Calculations on PtAl2 [Fm-3m] (fluorite-type structure, in biaxial tension in (111), equal strains in the plane, free along its normal) with r²SCAN (remark: past the first instability in r2SCAN) yield a lowest Christoffel eigenvalue ρv² over all propagation directions (8% biaxial strain) of 5.7 GPa, a lowest Christoffel eigenvalue ρv² over all propagation directions (10% biaxial strain) of -4.4 GPa and a lowest Christoffel eigenvalue ρv² over all propagation directions (16% biaxial strain) of -17.4 GPa.

Calculations on Os [P63/mmc, No. 194] (pure shear stress on the (0001) plane in the [1-100] direction) with r²SCAN yield a minimum eigenvalue of the acoustic tensor at 12.2% shear strain of 16.5 GPa.

Calculations on Cu3Sn [Pmmn, No. 59] (D0a, b < c < a, (010)[100] shear, other stress components relaxed) with r²SCAN yield a minimum eigenvalue of the acoustic tensor at 14% shear strain of 6.8 GPa.

Calculations on Ag [Fm-3m] (in tension along [111], other stresses relaxed) with r²SCAN yield a minimum eigenvalue of the acoustic tensor at 5% tensile strain of 9.1 GPa and a minimum eigenvalue of the acoustic tensor at 7.5% tensile strain of 3.9 GPa.

With r²SCAN, we obtain for ZnSe [F-43m, No. 216] (under [110] uniaxial tensile stress) a minimum eigenvalue of the acoustic tensor at 22.5% tensile strain of 2.1 GPa.